Simulation summary

compound	space group	system	theory	mean atomic volume [Å³ per atom]
In₃Rh	No. 136	(110) biaxial strain, ε = +0.75%	DFT-r2SCAN	22.5